We ran ωB97X-D3(BJ) on the transition state of the gas-phase silylation GeH4 + Si2H6 → GeH3SiH3 + SiH4 (singlet path) and found that its forming Si–H bond length is 1.62 angstrom and its Si–H Mayer bond order (forming bond) is 0.48.
When the transition state of the gas-phase oxidative addition MoCp2 + SiH4 → MoH(SiH3)Cp2 (singlet path) is calculated with ωB97X-D3(BJ) (remark: spin-contaminated), the Si-H distance (breaking bond) is 1.49 angstrom, the Mayer bond order for the Si-H bond being cleaved is 0.86, the forming Mo–Si bond length is 3.50 angstrom, the Mo–Si Mayer bond order (forming bond) is 0.12, the forming Mo–H bond length is 2.50 angstrom and the Mo–H Mayer bond order (forming bond) is 0.09.
When the intermediate in the aqueous oxidation of the Si-H bond of Si(GeH3)(OH)2-H (a cluster model of SiGe) by H2O2 (3 further explicit waters, etchant at 1 mol/L, multistep oxidation; at this point: adduct) is calculated with B3LYP-D4/C-PCM, the Si-H bond distance (bond to the leaving group) is 1.491 angstrom.
When the first intermediate in the aqueous cleavage of the Si-H bond of SiHF2-H by OH⁻ (3 further explicit waters, etchant at 1 mol/L, associative path; at this point: adduct) is calculated with B3LYP-D4/C-PCM, the Si-H bond distance (bond to the leaving group) is 1.485 angstrom, the d(Si–O) of the new bond is 1.696 angstrom and the ∠(new ligand–central atom–leaving group) is 119 degrees.